First-principles data

Q: What does r2SCAN-D4//ωB97X-D3(BJ) give for the gas-phase dissociative ionization e⁻ + Ge(OH)(hfac) → Ge(hfac)⁺ + OH + 2 e⁻ (hfac: hexafluoroacetylacetonato) (remark: not checked against measurements)?
A: The thermochemical reaction threshold ΔE(0 K) is 10.93 eV.

Q: What does PBE0-D3(BJ)//ωB97X-D3(BJ) give for dissociative electron ionisation of isolated AsCl₂(SH) (products: AsCl₂, SH⁺, 2 e⁻) (remark: not checked against measurements)?
A: The thermochemical reaction threshold ΔE(0 K) is 12.85 eV.